Relaxed structures from a DFT study of the etch step (*O)2Si(OH)2 + HF(g) + HF(g) → (*O)SiF(OH)2 + *OH + HF(g) (HF breaking the Si-O back bond, with a second HF as the proton's relay) on amorphous SiO2 with 4.1 OH per nm²

They can include metastable forms and reference structures, such as a clean host or a free molecule. Learned potentials proposed many of the starting structures, and made any amorphous part.

A slab (FH13O60Si29), relaxed in r2SCAN+rVV10 with the first 34 atoms held:
103
Lattice="12.0481 0 0 -0.1842 12.0409 0 0 0 27.5" pbc="T T F"
H 6.495 8.504 6
H 1.397 2.37 6.221
H 5.891 4.253 6.189
H 11.44 11.547 6.235
O 0.269 11.591 6.618
O 0.771 2.226 6.933
O 8.161 3.645 7.092
H 10.633 4.226 7.212
Si 6.606 3.958 7.436
Si 6.571 8.685 7.449
Si 0.771 0.764 7.654
O 7.192 10.182 7.743
H 2.94 4.14 7.884
Si 9.444 3.98 8.027
O 5.941 2.668 8.148
O 7.549 7.546 8.092
O 5.076 8.57 8.086
O 2.237 0.405 8.21
O 6.488 5.182 8.481
O 9.145 0.083 8.704
O 11.695 0.874 8.784
O 9.067 5.368 8.81
O 3.884 10.753 8.875
O 9.703 2.679 8.951
Si 7.654 6.183 8.968
Si 7.948 10.878 9
Si 3.326 0.06 9.347
Si 10.2 1.178 9.301
Si 4.285 9.267 9.312
O 8.806 9.659 9.647
O 2.968 8.441 9.835
O 6.863 11.426 10.101
O 5.329 9.28 10.562
O 2.308 11.819 10.685
Si 3.012 4.304 9.334
O 3.003 5.897 9.483
O 4.471 1.166 9.66
Si 5.36 2.517 9.664
O 4.385 3.752 9.985
O 1.808 3.599 10.161
O 7.268 6.501 10.485
Si 2.831 7.031 10.592
O 6.534 2.629 10.796
O 10.346 1.111 10.902
Si 9.177 9.467 11.226
O 1.383 6.8 11.294
O 11.72 3.3 11.531
O 10.661 9.985 11.522
O 4.113 7.049 11.6
Si 1.29 3.327 11.674
O 8.983 7.951 11.741
Si 7.106 11.513 11.707
O 9.046 3.223 11.771
Si 10.459 2.378 11.908
Si 7.642 7.06 11.94
Si 4.975 8.399 11.929
O 7.998 0.88 12.014
Si 7.613 2.441 11.989
Si 1.997 0.288 12.137
O 8.144 10.351 12.103
O 1.931 1.923 12.215
O 0.315 11.794 12.347
O 6.4 7.916 12.547
H 8.563 5.147 12.648
O 1.656 4.591 12.652
O 5.871 11.423 12.747
Si 1.138 6.14 12.769
Si 11.421 10.585 12.819
O 7.907 5.802 12.926
O 4.036 9.289 12.886
O 2.748 11.625 13.258
O 10.719 1.855 13.399
O 11.671 6.174 13.384
O 0.24 9.347 13.382
O 7.156 2.809 13.495
O 1.942 7.189 13.725
O 10.356 11.246 13.871
Si 3.388 10.307 13.971
Si 1.172 8.477 14.393
Si 5.95 11.399 14.405
Si 10.321 0.714 14.477
H 8.028 10.577 14.548
H 7.472 5.587 14.601
O 8.767 0.991 14.815
Si 7.439 1.946 14.876
Si 11.248 6.556 14.934
O 2.312 9.505 14.886
O 7.143 10.398 14.887
O 4.569 10.787 14.948
O 6.247 0.855 14.98
O 9.711 7.044 15.007
O 0.15 7.796 15.45
O 7.539 5.622 15.575
O 11.282 0.782 15.768
O 11.49 5.212 15.806
H 7.451 8.862 15.877
H 7.461 3.9 16.012
O 7.512 2.931 16.125
Si 8.511 6.822 16.093
H 11.3 1.583 16.296
O 7.777 8.18 16.484
H 11.203 5.236 16.724
F 9.175 6.271 17.424

A slab (F2H14O60Si29), relaxed in r2SCAN+rVV10 with the first 34 atoms held:
105
Lattice="12.0481 0 0 -0.1842 12.0409 0 0 0 27.5" pbc="T T F"
H 6.495 8.504 6
H 1.397 2.37 6.221
H 5.891 4.253 6.189
H 11.44 11.547 6.235
O 0.269 11.591 6.618
O 0.771 2.226 6.933
O 8.161 3.645 7.092
H 10.633 4.226 7.212
Si 6.606 3.958 7.436
Si 6.571 8.685 7.449
Si 0.771 0.764 7.654
O 7.192 10.182 7.743
H 2.94 4.14 7.884
Si 9.444 3.98 8.027
O 5.941 2.668 8.148
O 7.549 7.546 8.092
O 5.076 8.57 8.086
O 2.237 0.405 8.21
O 6.488 5.182 8.481
O 9.145 0.083 8.704
O 11.695 0.874 8.784
O 9.067 5.368 8.81
O 3.884 10.753 8.875
O 9.703 2.679 8.951
Si 7.654 6.183 8.968
Si 7.948 10.878 9
Si 3.326 0.06 9.347
Si 10.2 1.178 9.301
Si 4.285 9.267 9.312
O 8.806 9.659 9.647
O 2.968 8.441 9.835
O 6.863 11.426 10.101
O 5.329 9.28 10.562
O 2.308 11.819 10.685
Si 3.007 4.297 9.331
O 3.013 5.892 9.468
O 4.472 1.162 9.659
Si 5.357 2.516 9.661
O 4.376 3.744 9.987
O 1.797 3.596 10.153
O 7.309 6.463 10.516
Si 2.855 7.024 10.578
O 6.53 2.624 10.785
O 10.349 1.095 10.9
Si 9.183 9.48 11.221
O 1.416 6.799 11.29
O 10.661 10.02 11.498
O 11.73 3.276 11.562
O 4.136 7.038 11.587
O 9.042 3.174 11.744
Si 1.298 3.314 11.673
O 9.005 7.969 11.745
Si 7.098 11.505 11.704
Si 10.452 2.359 11.922
Si 4.98 8.397 11.923
O 7.961 0.872 12.04
Si 7.609 2.447 11.977
Si 7.672 7.068 11.961
Si 2.002 0.289 12.135
O 8.149 10.357 12.113
O 1.961 1.922 12.213
O 0.318 11.812 12.35
O 6.418 7.955 12.52
O 1.704 4.577 12.64
Si 1.18 6.12 12.749
O 5.853 11.374 12.734
Si 11.425 10.596 12.799
O 4.016 9.263 12.885
O 7.991 5.909 13.019
O 11.705 6.143 13.323
O 0.26 9.343 13.312
O 2.745 11.61 13.256
O 10.731 1.793 13.396
O 7.082 2.791 13.476
O 1.936 7.173 13.745
O 10.376 11.218 13.889
Si 3.361 10.282 13.964
O 9.373 4.184 14.446
Si 1.145 8.476 14.358
H 7.941 10.37 14.445
Si 5.908 11.365 14.381
Si 10.307 0.686 14.491
Si 8.61 5.612 14.48
O 8.739 0.981 14.799
Si 7.406 1.906 14.815
Si 11.283 6.516 14.865
O 9.686 6.78 14.882
O 2.277 9.495 14.885
O 7.084 10.336 14.889
O 6.221 0.814 14.958
O 4.539 10.759 14.95
H 10.079 4.063 15.098
O 0.057 7.83 15.386
H 6.658 8.872 15.391
O 7.428 5.51 15.593
H 6.911 6.319 15.747
F 6.338 8.016 15.681
O 11.178 0.796 15.837
O 11.671 5.208 15.757
H 7.226 3.809 16.018
O 7.437 2.857 16.138
H 10.905 1.495 16.447
H 11.723 5.275 16.712
H 8.873 2.891 16.784
F 9.801 2.954 17.052

A slab (H12O60Si29), relaxed in r2SCAN+rVV10 with the first 34 atoms held:
101
Lattice="12.0481 0 0 -0.1842 12.0409 0 0 0 27.5" pbc="T T F"
H 6.495 8.504 6
H 1.397 2.37 6.221
H 5.891 4.253 6.189
H 11.44 11.547 6.235
O 0.269 11.591 6.618
O 0.771 2.226 6.933
O 8.161 3.645 7.092
H 10.633 4.226 7.212
Si 6.606 3.958 7.436
Si 6.571 8.685 7.449
Si 0.771 0.764 7.654
O 7.192 10.182 7.743
H 2.94 4.14 7.884
Si 9.444 3.98 8.027
O 5.941 2.668 8.148
O 7.549 7.546 8.092
O 5.076 8.57 8.086
O 2.237 0.405 8.21
O 6.488 5.182 8.481
O 9.145 0.083 8.704
O 11.695 0.874 8.784
O 9.067 5.368 8.81
O 3.884 10.753 8.875
O 9.703 2.679 8.951
Si 7.654 6.183 8.968
Si 7.948 10.878 9
Si 3.326 0.06 9.347
Si 10.2 1.178 9.301
Si 4.285 9.267 9.312
O 8.806 9.659 9.647
O 2.968 8.441 9.835
O 6.863 11.426 10.101
O 5.329 9.28 10.562
O 2.308 11.819 10.685
Si 3.013 4.296 9.331
O 3.023 5.893 9.459
O 4.47 1.162 9.657
Si 5.362 2.512 9.663
O 4.378 3.741 9.989
O 1.798 3.61 10.158
O 7.307 6.462 10.517
Si 2.859 7.021 10.57
O 6.534 2.615 10.785
O 10.346 1.095 10.902
Si 9.183 9.48 11.221
O 1.412 6.794 11.272
O 10.661 10.021 11.503
O 11.723 3.279 11.558
O 4.135 7.033 11.583
Si 1.29 3.316 11.672
O 9.002 7.968 11.744
Si 7.088 11.499 11.708
O 9.034 3.171 11.758
Si 10.445 2.361 11.922
Si 4.975 8.399 11.92
Si 7.598 2.44 11.997
Si 7.668 7.071 11.96
Si 2.003 0.289 12.136
O 7.951 0.865 12.06
O 8.148 10.353 12.106
O 1.955 1.925 12.213
O 0.318 11.813 12.358
O 6.406 7.942 12.528
O 1.685 4.582 12.65
Si 1.17 6.131 12.733
O 5.839 11.335 12.719
Si 11.402 10.617 12.809
O 3.992 9.252 12.874
O 7.986 5.913 13.026
O 11.701 6.162 13.323
O 2.747 11.614 13.258
O 10.731 1.814 13.403
O 0.216 9.359 13.354
O 7.061 2.809 13.477
O 1.931 7.184 13.728
O 10.336 11.259 13.872
Si 3.373 10.287 13.961
Si 1.142 8.487 14.355
H 7.943 10.318 14.355
Si 5.943 11.327 14.378
Si 10.254 0.721 14.491
Si 8.576 5.634 14.501
O 9.283 4.179 14.567
O 8.721 1.069 14.844
O 6.195 0.796 14.913
Si 7.335 1.941 14.854
Si 11.277 6.522 14.872
O 9.685 6.771 14.887
O 2.278 9.499 14.878
O 7.137 10.362 14.879
O 4.557 10.727 14.944
H 10.078 4.119 15.114
O 0.09 7.803 15.401
O 7.368 5.615 15.594
H 6.693 6.296 15.571
O 11.17 0.822 15.822
O 11.538 5.232 15.841
H 7.192 3.81 16.079
H 0.378 5.042 16.148
O 7.188 2.846 16.167
H 10.774 1.207 16.605
